bare Cu(100), ordered monolayer of the carboxylic acid C7HF5O2 (R-COOH → RCOO* + ½ H2, R = pentafluorophenyl), 3.94 molecules per nm², 2 per cell
functional: rev-vdW-DF2
remark: this kind of calculation missed its lab check; such tilts were far too large
mean polar angle of the tail axes w.r.t. the surface normal: 11 deg

orthorhombic (Pca2_1) Hf0.5Zr0.5O2(001) ferroelectric capacitor with O-terminated IrO2(100) electrodes at zero bias, 8 cation planes thick, ordered alloy, rutile IrO2 strained to fit the film, abrupt single-domain model, polarization counted from cubic fluorite, with 1/2 N added for each outermost cation at its top interface, polarized toward the top interface, at the interface that the polarization points toward
functional: r2SCAN+rVV10
remark: not checked against measurements; the film reconstructed here
out-of-plane separation Δz between the film's outermost cations and the electrode's terminating plane: 1.81 angstrom
first-layer buckling of the electrode: 0.22 angstrom
σ_Bader (electrode half next to the interface): -0.83 e/nm²
mean N Bader charge (outermost N sites of the film): -0.51 e
mean O Bader charge (outermost O sites of the film): -1.17 e
maximum height of the film's N atoms above its outermost cation plane: 1.44 angstrom

interstitial Cd atom in porous organosilicate glass (SiCOH) with two methyls per three Si atoms, q = +2, midgap Fermi level, mean over the most stable site in each supercell
functional: PBEsol on r2SCAN geometries
remark: not checked against measurements; the glass is a bond-switching model
solution energy referenced to bulk Cd: 3.84 eV
solution energy relative to a free Cd atom: 2.64 eV

tetragonal rutile tin dioxide, pair made of a Sn-site vacancy and a substitutional Sb impurity at the Sn site, charge -2, spin 1/2, about C1 symmetry, nucleus: Sn with 6 O at 1.94 to 2.10 Å, 4.73 Å from the atom with the most spin
functional: r2SCAN on HSE06 geometries
remark: not fully relaxed
local spin population from Voronoi analysis: 0.000 electrons

Cu-for-Co substitution at the Σ9 (221)[1-10] STGB of fluorite-structured CoSi2, solute coverage 2.36 atoms/nm²
functional: r2SCAN + Landauer transport
remark: this method missed its lab check on pure metals' clean boundaries; may not be converged
added area-specific resistance vs. the undoped boundary: 0.070 fΩ m²
resistance-area product: 2.05 fΩ m²
⟨R⟩, average electron reflection probability: 62.4 %
Landauer–Büttiker conductance per unit area: 0.3049 ×10¹⁵ S/m²

lone boron adatom on monolayer WSe2
functional: HSE06+D3(BJ)//r2SCAN+rVV10
remark: not checked against measurements; the adatom is metastable, as it's lower once it enters or rearranges the surface
adatom adsorption energy, E_ads = E(slab+atom) − E(slab) − E(atom): -2.140 eV

wurtzite ZnO:Na (4.17% of cation sites) with compensating O vacancies (2.08% of O sites), zero stress, single Zn46Na2O47 SQS, homogeneous polarization switching via the nonpolar h-BN-like phase
functional: HSE06 on r2SCAN+rVV10 geometries
remark: not checked against measurements
ferroelectric switching barrier: 107.7 meV per formula unit

Si-Si bond oxidation of Si(OH)3-Si(OH)3 (silicon cluster model) by H2O2 in aqueous solution, microsolvated by 3 additional H2O, c(etchant) = 1 mol/L, oxidation in multiple steps
functional: ωB97M-V/C-PCM//B3LYP-D4
remark: this method missed its lab check
activation free energy at 25 °C (largest rise from the reactants or any earlier minimum): 88.3 kJ/mol
log10 of the reaction rate per bond in 1/s from the Eyring equation at 25 °C with 1 M etchant: -2.7

antimony diffusion along the (11-21)[1-100] symmetric tilt grain boundary in hexagonal close-packed ruthenium
functional: DFT-r2SCAN
remark: this method missed its lab check
E_seg relative to the most stable bulk Ru site (negative = bound): -0.57 eV

amorphous indium-gallium oxide (2:1 In:Ga), O atom (bonded to 3 In and 1 Ga; 2.47 Å from the defect) at an O vacancy holding one H (charge +1; as H on metal; the missing O was bonded to 2 In and 1 Ga; nearest metals Ga at 2.0 Å, In at 2.1 Å, In at 2.2 Å, In at 3.4 Å and In at 3.6 Å)
functional: DFT-r2SCAN
remark: such values missed their lab check; a learned potential made the glass; includes a lasting rearrangement of the glass
nuclear quadrupole coupling constant C_Q of ¹⁷O: -1.91 MHz
EFG asymmetry parameter η: 0.85

aqueous conversion of [Ga(C2H8N2)3]³⁺ (octahedral, singlet, ligand bound by 6 amine N) to [Ga(C2H8N2)2(C2H9N2)(OH)]³⁺ (octahedral, singlet, ligand bound by 5 amine N, protonated at amine N), balanced by liquid water; ligand, in any protonation state: ethylenediamine
functional: PBE0-D3(BJ)/SMD//B3LYP-D4 with no outer waters
remark: not checked against measurements
ΔG°(25 °C): 22.3 kJ/mol

the reaction SiClF3* → SiF3* + Cl* on Si/Ti-terminated Ti5Si3(0001)
functional: RPBE//rev-vdW-DF2
remark: not checked against measurements; the program warned about an electronic state
ΔE of reaction with adsorbates at infinite separation: -1.70 eV